With DFT (r2SCAN), we obtain for Pt₃Bi₂Te₂ (platinum bismuth telluride) in C2/m an unscreened Drude plasma frequency ħω_p of 4.42 eV, a smallest eigenvalue of the unscreened plasma frequency tensor of 3.50 eV, a lowest plasmon energy ħω_pl of 15.91 eV, a plasmonic FOM (−Re ε/Im ε) at 633 nm of 0.35, a solar-weighted absorptance of an optically thick sample of 36 % and a T_vis of a 10 nm film of 23 %.
With DFT (r2SCAN), we obtain for the Sc-Co-Cu compound Sc₂CoCu in P4/mmm an unscreened Drude plasma frequency ħω_p of 4.20 eV, a smallest eigenvalue of the unscreened plasma frequency tensor of 2.75 eV, a lowest plasmon energy ħω_pl of 13.47 eV, a solar-weighted absorptance of an optically thick sample of 45 %, a T_vis of a 10 nm film of 33 % and a spectral width of the indefinite-permittivity range of 0.00 eV.
Calculations on the Ta-Ru-Pt compound Ta₆Ru₅Pt in Immm with DFT (r2SCAN) yield an unscreened Drude plasma frequency ħω_p of 4.94 eV, a smallest eigenvalue of the unscreened plasma frequency tensor of 4.67 eV, a solar-weighted absorptance of an optically thick sample of 39 %, a T_vis of a 10 nm film of 16 %, a spectral width of the indefinite-permittivity range of 0.00 eV and a ⟨ε_2^inter⟩ (800–2500 nm) of 35.
Calculations on the Ca-Pb compound CaPb in P4/mmm with DFT (r2SCAN) yield an unscreened Drude plasma frequency ħω_p of 6.39 eV, a smallest eigenvalue of the unscreened plasma frequency tensor of 3.31 eV, a lowest plasmon energy ħω_pl of 11.39 eV, a plasmonic FOM (−Re ε/Im ε) at 633 nm of 0.85, a solar-weighted absorptance of an optically thick sample of 33 % and a T_vis of a 10 nm film of 51 %.